Simulation summary

[PBEsol+SOC] tetragonal AgNbHf (I4mm, no. 107): density of states within about 0.2 eV of the Fermi energy = 0.699 states/eV per atom
[r2SCAN] Yb2AgAuIn4 (Amm2), -3% uniaxial strain along [010] (remark: doubtful: the average over energy may be far from the value at the Fermi level itself, and can even change the other way): density of states within about 0.2 eV of the Fermi energy = 1.930 states/eV per atom
[r2SCAN] rhombohedral In2Ag3Cu3 (R-3m, no. 166), biaxial ε∥ = +1.5%, (10-10) plane (remark: doubtful: the k-mesh, or the interpolation on it, may be too coarse): density of states within about 0.2 eV of the Fermi energy = 0.285 states/eV per atom
[r2SCAN+D3(BJ)] monoclinic NbHfS4 (C2/m, no. 12): density of states within about 0.2 eV of the Fermi energy = 0.404 states/eV per atom
[OFR2] orthorhombic CrTi6Sb2 (Amm2, no. 38), -1% axial strain in the [001] direction: density of states within about 0.2 eV of the Fermi energy = 1.009 states/eV per atom
[rev-vdW-DF2] ScBN2 (C2/m), +2% uniaxial strain along [100], other dimensions held: density of states within about 0.2 eV of the Fermi energy = 0.138 states/eV per atom
[WC] tetragonal Al4CoIr2 (P4/mmm, no. 123), in the Cu2CoAl4 lattice: density of states within about 0.2 eV of the Fermi energy = 0.436 states/eV per atom, spin polarisation of the electronic states near the Fermi level = 13.11 %, maximum local spin moment = 0.253 Bohr magnetons
[MVS] WMoPd4 (P4/mmm), +1.5% shear strain between [001] and [110]: density of states within about 0.2 eV of the Fermi energy = 0.720 states/eV per atom
[LAK] L10 titanium aluminide, shear strain of +1.5% between the [110] and [001] directions: density of states within about 0.2 eV of the Fermi energy = 0.764 states/eV per atom, ⟨vF⟩ = 4.210 10⁵ m/s, strain energy = 1.494 meV per atom, stress in shear = 1.955 GPa
[r2SCAN-L] RhPdAs (P-62m), +2% uniaxial strain along [0001]: density of states within about 0.2 eV of the Fermi energy = 0.286 states/eV per atom
[MS2] HfTiSSe2Te (Pm), +6.75% shear strain between [001] and [010] (remark: doubtful: the cells may differ in a second way, such as a distortion that only some of them made, so their differences needn't come from the stated change): density of states within about 0.2 eV of the Fermi energy = 0.091 states/eV per atom
[PBEsol] hexagonal InFe (P6/mmm, no. 191), 120° magnetic order: density of states within about 0.2 eV of the Fermi energy = 1.085 states/eV per atom, maximum local spin moment = 1.879 Bohr magnetons, ΔE vs. the FM-start solution = 233.7 meV per Fe atom
[r2SCAN+rVV10] trigonal SnTa2S4Se2 (P3m1, no. 156): density of states within about 0.2 eV of the Fermi energy = 0.641 states/eV per atom
[TM] rhombohedral HfCuF6 (R-3m, no. 166), in the MnHfF6 lattice: density of states within about 0.2 eV of the Fermi energy = 0.934 states/eV per atom
[optB88-vdW] hexagonal ZnAg4Sr (P-6m2, no. 187), biaxial ε∥ = +3%, (0001) plane: density of states within about 0.2 eV of the Fermi energy = 0.413 states/eV per atom, strain energy = 10.01 meV per atom, average in-plane normal stress (+ tensile, − compressive) = 2.337 GPa
[r2SCAN+rVV10] cubic AgTi3 (Pm-3m, no. 221): density of states within about 0.2 eV of the Fermi energy = 1.710 states/eV per atom, ⟨vF⟩ = 1.627 10⁵ m/s
[LDA (VWN)] rhombohedral PtPu (R-3m, no. 166) (remark: not the ground state): density of states within about 0.2 eV of the Fermi energy = 2.352 states/eV per atom, ⟨vF⟩ = 2.417 10⁵ m/s, spin polarisation of the electronic states near the Fermi level = 35.32 %, maximum local spin moment = 3.804 Bohr magnetons
[LAK] FeIr6Cu (P4/mmm), -3.6% uniaxial strain along [110]: density of states within about 0.2 eV of the Fermi energy = 0.874 states/eV per atom, spin polarisation of the electronic states near the Fermi level = -6.45 %, maximum local spin moment = 3.319 Bohr magnetons
[PBEsol] tetragonal AuPdV2 (P4/mmm, no. 123), in the V2PdCu lattice: density of states within about 0.2 eV of the Fermi energy = 0.889 states/eV per atom, ⟨vF⟩ = 3.504 10⁵ m/s, modulus of rigidity (Hill average) = 134.8 GPa, modulus of elasticity (Hill average) = 356.7 GPa, C11 = 438.4 GPa, C12 = 354.0 GPa
[PBEsol] tetragonal NiCoFe2 (P4/mmm, no. 123): density of states within about 0.2 eV of the Fermi energy = 1.124 states/eV per atom, ⟨vF⟩ = 3.002 10⁵ m/s, spin polarisation of the electronic states near the Fermi level = -36.47 %, modulus of rigidity (Hill average) = 72.12 GPa, modulus of elasticity (Hill average) = 190.9 GPa, C11 = 215.1 GPa
[LDA] cubic Mn4ZrHf (F-43m, no. 216), moments at tetrahedral angles: density of states within about 0.2 eV of the Fermi energy = 1.698 states/eV per atom, maximum local spin moment = 0.000 Bohr magnetons, energy relative to the ferromagnetically initialized state = 9.601 meV per Mn atom
[optB86b-vdW] rhombohedral GaCo3Sc2 (R-3m, no. 166): density of states within about 0.2 eV of the Fermi energy = 1.189 states/eV per atom
[PBEsol] tetragonal FeCuLuBaO5 (P4mm, no. 99) (remark: not the ground state): density of states within about 0.2 eV of the Fermi energy = 0.257 states/eV per atom, spin polarisation of the electronic states near the Fermi level = -13.90 %, maximum local spin moment = 3.407 Bohr magnetons
[SOGGA] Zr2PdMn3Al2 (P3m1): density of states within about 0.2 eV of the Fermi energy = 1.039 states/eV per atom, spin polarisation of the electronic states near the Fermi level = -28.29 %, maximum local spin moment = 2.919 Bohr magnetons